HNEt2 adsorbed on Ir(111), with a quarter layer of O in fcc hollows (2×2), molecular adsorbate, areal density 0.98 nm⁻² by r²SCAN+rVV10 -> minimum N-Ir distance between adsorbate N and surface Ir 2.23 angstrom, d_min(H···O) for N-H···O hydrogen bonds donated by the adsorbate 2.01 angstrom, largest change in C-N bond length on adsorption 0.039 angstrom, largest change in C-H bond length on adsorption -0.018 angstrom